Simulation summary

compound & symmetry & case & functional & remark & result \\
\hline
C1 Ca1 F1 K1 O3 & #187 & (11$\bar{2}$0) facet, slab thickness = 12.9 Å & HSE06@PBE & - & computed electronic band gap 5.63 eV \\
ordered MoAs$_{0.5}$P$_{0.5}$ & #31 & (100) facet, slab thickness = 6.5 Å & r2SCAN & doubtful: it includes the strain energy of another functional's geometry & surface energy 1.86 J m-2 \\
Ir1 Si1 & #198 & (001) facet, slab thickness = 4.7 Å & r2SCAN & - & electron affinity 4.74 eV \\
SnGe3 & R3m & neutral Ge interstitial, 28-atom cell, Ge-rich & PBE & doubtful: it includes the strain energy of another functional's geometry & formation enthalpy 2.96 eV \\